Calculated properties

crystal	symmetry	system	theory	remark	result
InGaZnO4 quenched into the amorphous state at 270 K ps⁻¹	-	O atom (bonded to 1 In and 2 Ga; 2.20 Å from the defect) at an O vacancy (charge +2; the missing O was bonded to 2 In and 1 Zn; nearest metals Zn at 2.0 Å, In at 2.0 Å, In at 2.6 Å, Ga at 3.1 Å and Ga at 3.2 Å)	LAK on r2SCAN geometries	such values missed their lab check; a learned potential made the glass	¹⁷O quadrupole coupling C_Q (eQV_zz/h) 4.79 MHz
Mo (110), bare	-	Mo(CO)6 adsorbed on a full inhibitor layer of 2,2,6,6-tetramethyl-3,5-heptanedione (enol) (bound by Hthd → C11H19O2* + ½ H2; 1.3 per nm²), less one molecule per cell,, 1.54 nm² cell	transition-state theory on rev-vdW-DF2//r2SCAN+rVV10	not checked against measurements; the adsorbed molecule has taken so much charge that it has all but reacted; with estimated vibrations	Arrhenius activation energy E_a,des for desorption of the intact molecule, T = 250 °C 4.84 eV; decadic logarithm of the molecular desorption rate constant in s⁻¹ at 150 °C -37.1; decadic logarithm of the molecular desorption rate constant in s⁻¹ at 250 °C -26.1; decadic logarithm of the molecular desorption rate constant in s⁻¹ at 350 °C -18.6
methyl-terminated amorphous SiO2 with residual OH (2.8 Si-CH3 and 1.4 OH per nm²), a model of SiOCH	-	reaction O-H* + EtI → O-C2H5* + HI (EtI = iodoethane), 1.45 nm² cell	r2SCAN+rVV10	not checked against measurements; one patch of a glass that a learned potential made; the slab may have a lower form	reaction energy with the products still adsorbed, referenced to the separated reactants -0.06 eV; overall energy change of reaction from isolated reactants to isolated products 0.25 eV; ΔE_des (gaseous product) 0.30 eV
amorphous indium gallium zinc oxide with an atomic ratio of In:Ga:Zn = 3:1:2	-	In atom (bonded to 5 O; 2.85 Å from the defect) at interstitial H (charge +1; as a hydroxyl; nearest metals Zn at 2.3 Å, Zn at 2.3 Å, Zn at 2.5 Å, In at 2.6 Å and In at 2.7 Å)	r²SCAN	not checked against measurements; a learned potential made the glass; without the cell's charged background, about 0.2 eV higher per unit of positive charge; with the core hole its sign may differ	initial-state In 1s core-level binding energy shift relative to the In average in the defect-free film 0.00 eV; initial-state indium 1s core-electron binding energy minus that of the same atom without the defect 0.01 eV
otherwise H-passivated Si(110) surface	-	reaction Ga(CH3)3(g) → Ga(CH3)2* + CH3* (dissociative adsorption) at two top atoms that surface each other across a trough (bare Si and bare Si), 1.25 nm² cell	r2SCAN+rVV10	-	zero-point vibrational energy (ZPVE) correction to the adsorption energy of the reactant before it reacts 0.00 eV; difference in zero-point energy between the product and the separated reactants (product minus reactants) 0.05 eV
hexagonal ruthenium	P6_3/mmc	(10-11) cleavage, cut between atomic planes 1.71 Å apart	r²SCAN	-	broken-bond density 53.2 per nm²; longitudinal elastic constant normal to the plane 602 GPa
non-crystalline TiO2 with 4.1 surface OH groups per square nanometer	-	reaction [C5H7O2]* + Ru(tmm)(CO)3 → [C5H7O2]Ru(tmm)(CO)2* + CO (Ru(tmm)(CO)3 = tricarbonyl(trimethylenemethane)ruthenium) at a full inhibitor layer of acetylacetone (enol) (bound by Hacac + OH* → C5H7O2* + H2O; 2.0 per nm²), 1.46 nm² cell, gas at 10 Pa	transition-state theory on r2SCAN+rVV10	not checked against measurements; one patch of a glass that a learned potential made; with estimated vibrations	Arrhenius activation energy of the reaction from the adsorbed state at 250 °C 1.86 eV; log10 A (s⁻¹), reaction from the adsorbed state, 250 °C 12.7; log k (base 10, k in s⁻¹) for the surface reaction from the adsorbed state at 250 °C -5.2; log10 of the back-reaction rate constant in s⁻¹ at 250 °C 9.4; E_A (Arrhenius) for volatile product desorption at 250 °C 0.19 eV; log10(A_des / s⁻¹) for the gaseous product at 250 °C 12.6
Pca2₁ ZrO2 with 6.25% La on cation sites, compensated by vacancies on 1.56% of O sites	-	(001) film at +1% biaxial strain, one quasi-random Zr30La2O63 cell	r²SCAN	not checked against measurements	a-axis lattice parameter 5.370 Å; cell parameter b 5.150 Å; lattice constant c 5.114 Å
(012) twin boundary in the monoclinic phase of HfO2	-	-	r²SCAN	not checked against measurements	bulk cleavage energy on the grain boundary planes 3.74 J/m²
pseudomorphic Ti on bare WC(0001), ending in W	-	-	PBEsol	the same calculation in r2SCAN+rVV10 missed its lab check on wetting	per-atom energy of deposited monolayer 1 relative to the unstrained bulk metal (negative if the film wets the substrate) -0.32 eV; differential formation energy per atom of monolayer 2 (reference: unstrained bulk metal) -0.02 eV; differential formation energy per atom of monolayer 3 (reference: unstrained bulk metal) 0.05 eV; change in surface energy on adding the first monolayer, relative to the bulk metal -0.70 J/m²; E_b(1 ML) = (E_slab + N E_atom − E_ML/slab)/N 6.14 eV
non-crystalline Si3N4 with 4.3 surface NH2 and 4.3 surface NH per square nanometer	-	reaction NH2* + toluidine → C7H8N* + NH3 (toluidine = p-toluidine), 1.16 nm² cell, gas at 10 Pa	transition-state theory on optB88-vdW//r2SCAN+rVV10	r2SCAN+rVV10 missed its lab check on sticking probabilities; crowded by its periodic images; its edge-sharing tetrahedra may be unusually reactive; one patch of a glass that a learned potential made; the slab has a lower form; with estimated vibrations	log10 of the net rate per site in s⁻¹ at 150 °C, ignoring competing reactions -11.5; log10 of the net rate per site in s⁻¹ at 250 °C, ignoring competing reactions -9.7; log10 of the net rate per site in s⁻¹ at 350 °C, ignoring competing reactions -8.4; log10 of the net rate per site in s⁻¹ at 450 °C, ignoring competing reactions -7.5
the gas-phase dissociative ionization e⁻ + HfF2Cl2 → HfFCl2 + F⁺ + 2 e⁻	-	-	B2GP-PLYP-D3(BJ)//ωB97X-D3(BJ)	not checked against measurements	thermodynamic threshold (T = 0 K) 24.24 eV
the gas-phase reaction GePh4 → GePh3 + Ph	-	-	ωB97M-V//PBE0-D3(BJ)	not checked against measurements	BDE at 298 K 378.8 kJ mol⁻¹; free energy change ΔG for the reaction at 298 K, 1 bar 319 kJ mol⁻¹; free energy change ΔG for the reaction at 500 K, 1 bar 275 kJ mol⁻¹; free energy change ΔG for the reaction at 700 K, 1 bar 232 kJ mol⁻¹
the reaction Zr(N(CH3)2)* → Zr* + N(CH3)2* on Si-terminated ZrSi2(021) (axes c < a < b)	-	-	rev-vdW-DF2	this method puts whole depositions too far uphill	ΔE_r (each adsorbed species calculated separately) 0.05 eV
antipolar orthorhombic (Pbca) ZrO2 with Mg on 3.12% of the cation sites and compensating vacancies on 1.56% of the O sites	-	clamped to the polar phase's (001) plane at +2% biaxial strain, in its own lowest orientation, one quasi-random Zr31MgO63 cell	r2SCAN+rVV10	-	volume/cation 34.30 Å^3; mean biaxial stress (tension positive) 6.6 GPa
Gd in place of Hf at the 180° domain wall on (010) in polar orthorhombic (Pca21) HfO2	-	with the tetragonal pattern reversed and the polar layers in register, which is locally Pbca, charge -1, defect at (0, 0, 0) of the non-polar parent's cell, one defect per 53 Å² of wall, wall moving with oxygen crossing the cation plane	LDA on r2SCAN+rVV10 geometries	not checked against measurements	energy barrier for moving the defect-free domain wall over the same wall area 0.840 eV
gaseous CFClI2	-	name: chlorofluorodiiodomethane	CCSD(T)//ωB97X-D3(BJ)	-	IP_vert 9.52 eV
O vacancy at the 180° domain boundary on the (010) plane in polar Pca2₁ ZrO2	-	with the tetragonal pattern reversed and the polar layers in register, which is locally Pbca, charge 0, defect at (0.25, 0.25, 0.25) of the non-polar parent's cell, 4-fold O site, one defect per 54 Å² of wall	PBEsol on r2SCAN+rVV10 geometries	not checked against measurements	defect–domain-wall binding energy (positive = attractive) 0.028 eV; unsigned energy difference of the defect between the two domains 0.000 eV
*CH2NH → *CH2N + *H on t-WSi2(112) (tetragonal phase, Si-terminated)	-	-	harmonic transition-state theory on rev-vdW-DF2	this method missed its lab check on barriers	log10(k_1/s⁻¹), forward step, T = 200 °C 1.6; log10(k_1/s⁻¹), forward step, T = 300 °C 3.5; log10(k_1/s⁻¹), forward step, T = 400 °C 4.9; log10 of the reverse rate constant in s⁻¹ at 300 °C, per site at unit coverages 0.4; log10 of the reaction probability per incident gas molecule at 300 °C 0.0
the reaction Ta(C2H4)I4* → TaI4* + C2H4* on Al-terminated Al3Ta(110)	-	-	harmonic transition-state theory on RPBE//rev-vdW-DF2	-	log10(k_1/s⁻¹), forward step, T = 200 °C 10.3; log10(k_1/s⁻¹), forward step, T = 300 °C 10.7; log10(k_1/s⁻¹), forward step, T = 400 °C 11.1; log10 of the reverse rate constant in s⁻¹ at 300 °C, per site at unit coverages 1.3